Simulation summary

Crystal & Space group & System & Theory & Volume [Å³/atom] \\
\hline
KIrSi & #129 & - & r2SCAN+rVV10 & 23.1 \\
Mg3MoO6 & R3 & no spin & r2SCAN+U & 10.5 \\
YMn3O5 & R3m & - & DFT-r2SCAN & 12.8 \\
Hf$_{3}$BC$_{2}$ & #63 & - & revTPSS & 12.6 \\
TiW2O6 & P21/c & - & r2SCAN+U & 11.3 \\
Fe3GaO4F4 & Pm & - & r2SCAN+U & 10.8 \\
TiPtCu$_{2}$ & #136 & - & DFT-r2SCAN & 13.5 \\
Cu$_{5}$InTe$_{4}$ & #156 & - & r2SCAN+rVV10 & 23.3 \\